First-principles data

optPBE-vdW gives a (010) slab of InGa2As2Sb [#8] (film thickness 8.4 Å) an electron affinity of 4.04 eV.